| Formula | Symmetry | System | Functional | Ionization potential [eV] |
|---|---|---|---|---|
| Br2OV | Immm, no. 71 | 2D form, 2 layers | r2SCAN+rVV10 | 6.64 |